Computed values

With rVV10, we obtain for S₃TeZr₂ (P3m1, trigonal) a bulk modulus K of 35 GPa.
Calculations on Li₂O₄PTl (I-42m, tetragonal) with SevenNet-l3i5+D3(BJ) (machine-learned potential) yield a bulk modulus K of 61 GPa.
Calculations on LuCoSi (P4/nmm) with r²SCAN yield a bulk modulus K of 113 GPa.
With GGA-PBEsol, we obtain for As₃Fe₈Sb (I4mm, tetragonal) a bulk modulus K of 146 GPa.